Simulation summary

At the HSE06 level, Mg8ZnN6 (P63/mcm) shows a net moment of 0.00 μB/atom.
At the r2SCAN level, Hf2ZnN (P63/mmc) shows a net moment of 0.00 μB/atom.
At the r2SCAN level, Pr₂InN (Cmcm) (remark: 4f moments left out) shows a net moment of 0.00 μB/atom.
According to r2SCAN, Tm4B3C4 (P-1) (remark: 4f moments left out) has a net moment of 0.00 μB/atom.